Computed values

Crystal, System, Functional, Remark, Result
CH3CH(CH3)OH on Mo(110) with 1.7 preadsorbed C6H6 per nm², 1.75 nm² of surface per periodic cell, rev-vdW-DF2, -, shortest adsorbate-to-substrate O–Mo bond distance 2.37 Å; d_C–C of the adsorbed species 1.51 Å; C-O bond length of the adsorbed species 1.49 Å
SiI2OH on Si-terminated Mo5Si3(110), -, rev-vdW-DF2, "some starts fell apart, so it may be short-lived", shortest adsorbate-to-substrate O–Mo bond distance 2.27 Å; shortest adsorbate-to-substrate Si–Mo bond distance 2.47 Å; O-H bond length of the adsorbed species 0.98 Å; O-Si bond length of the adsorbed species 1.72 Å; Si-I bond length of the adsorbed species 2.52 Å